Task: estimate the HISS result for interstitial Co in monoclinic HfO2 in P21/c (net spin 2 μB at charge +3 and 1 μB at charge +2).
Answer: generalized coordinate change ΔQ, charge states +3/+2 1.88 amu^½ Å and maximum ionic displacement between the +3 and +2 charge states 0.06 Å